DFT results

compound; system; theory; remark; result
amorphous indium gallium oxide with an atomic In:Ga ratio of 1:5; "O atom (bonded to 1 In and 3 Ga; 2.82 Å from the defect) at an O vacancy (charge 0; the missing O was bonded to 3 Ga; nearest metals Ga at 1.5 Å, Ga at 2.0 Å, Ga at 2.1 Å, In at 3.5 Å and Ga at 3.7 Å)"; r2SCAN; "not checked against measurements; a learned potential made the glass; with the core hole its sign may differ"; "O 1s binding energy shift without final-state effects, relative to the O average in the defect-free film 0.34 eV; O 1s binding energy shift in the initial-state approximation, relative to the same atom without the defect 0.07 eV"
a regular Al-O bond near the interface of amorphous Al2O3 on β-Ga2O3(-201); 1.1 Å into the amorphous Al2O3 from interface 2, total charge 0, reaction: Al-O + H2 → Al-H + H-O; RPBE; "one path at one site in one model; not checked against measurements"; "energy change from the isolated neutral site and gaseous H₂ to the initial state 0.79 eV; ΔETS vs. neutral site + H₂(g) 1.98 eV; final-state energy on the reaction path, measured from the unreacted neutral site and isolated H₂ 1.95 eV"
θ-TaN(0001), with a full layer of NH in the places of the next N; "reaction N-TaCl4* + H → N-TaCl3* + HCl (ligand's removal by a hydrogen atom; following N-H* + TaCl5 → N-TaCl4* + HCl; the grafted Ta is bonded to one N of the surface), cell cross-section 0.89 nm² parallel to the surface"; r2SCAN+rVV10; "its electronic state is in doubt; other bonds change too"; ΔZPE of reaction (separated reactants → separated products) 0.16 eV
surface reaction Ir(hfac)(CO)₂* -> Ir(CF₃C(O)CC(CF₃)O)(CO)₂* + H* over the (111) facet of Ir precovered with 5.6 NH per nm²; 1.61 nm² cell, hfac: hexafluoroacetylacetonate; harmonic transition-state theory on rev-vdW-DF2; "this method missed its lab check on clean surfaces' barriers; the layer has a lower arrangement that the search missed; the barrier may be too high, as the path starts above the reactants' lowest state; counts from the reactant's rearranged layer; the top may be too high, as its layer is in a higher form than the reactant's; the search may have missed a lower arrangement of the layer; may be too fast, as any rise to the separated fragments isn't counted"; base-10 logarithm of the reaction probability per incident gas molecule at 300 °C, if not blocked by the layer 0.0
β-Ga₂O₃; bismuth on the gallium site (Bi_Ga), charge +1, spin 1/2, on the Ga site with 6 O at a mean 2.00 Å, about Cs symmetry, nucleus: Bi with 6 O at 2.14 to 2.25 Å, part of the defect and with the most spin; HSE06; the isotropic part lacks core polarization; "²⁰⁹Bi hyperfine tensor eigenvalue smallest in magnitude 29922 MHz; second-largest-magnitude principal hyperfine constant of ²⁰⁹Bi 29947 MHz; bismuth-209 hyperfine principal value, largest by magnitude 29955 MHz"
HfO₂(-111) (monoclinic, clean surface); "O atom (bonded to H and O; donating an H bond to O) of intact adsorbed H2O2, adsorbed at a surface density of 0.76 × 10¹⁴ per cm²"; HSE06 ΔSCF on r2SCAN+rVV10 geometries; "its lab check passed, but had no case like this; at best metastable, as a reacted form is lower; less sure, as electrons probably drifted into a level that the hole pulls down"; "O 1s binding energy (referenced to the vacuum level of the adsorbate-free surface, calibrated to one measured line) 538.29 eV; O 1s core-level shift with respect to the substrate line 2.81 eV"
a-InGaZnO (In:Ga:Zn = 2:1:3); "O atom (bonded to 2 In and 2 Zn; 3.05 Å from the defect) at an O vacancy holding one H (charge +1; as H on metal; the missing O was bonded to 4 In; nearest metals In at 2.1 Å, In at 2.2 Å, In at 2.4 Å, In at 2.7 Å and Zn at 3.0 Å)"; LAK on r2SCAN geometries; "such values missed their lab check; a learned potential made the glass; the sign means little, as η is near 1"; C_Q(¹⁷O) 2.40 MHz
an α-In2Se3-type monolayer of Ga2Se2Te (Se-Ga-Se-Ga-Te from the bottom); relaxed from a polar start, fourfold metal below and sixfold above; PBEsol; not checked against measurements; lattice const. 3.887 angstrom